Simulation summary

Compound  Space group  System  Method  CIELAB b*  Metric chroma (C*)  Solar absorptance αs (flat surface) [%]  Daylight transmittance at a film thickness of 10 nm [%]  Photon-energy span of the hyperbolic band [eV]  Difference in %R between polarizations (λ = 450 nm) [points]
Sc4AlN3  P63/mmc, #194  wavelength: 450, thickness: 10  r2SCAN  4  5  54  52  0.35  0